According to r2SCAN ΔSCF on r2SCAN+rVV10 geometries, an O atom (in C8H24GeO2SbSi2; bonded to C and Ge; accepting an H bond from O; one of 2 alike) of the adsorbed product of the step O-Ge(OMe)3* + Sb(SiMe3)3 → O-Ge(OMe)2(Sb(SiMe3)2)* + SiMe3(OMe) (earlier: Ge(OMe)4 binds at O-H and loses OMe as MeOH) on α-cristobalite SiO2(101) with 4.9 single silanols per nm² (coverage 0.61 per nm²) (remark: not checked against measurements; the product may have lower forms) has an initial-state part of the O 1s shift (relative to O bonded to C and Ge in gaseous Ge(OMe)4) of 0.94 eV.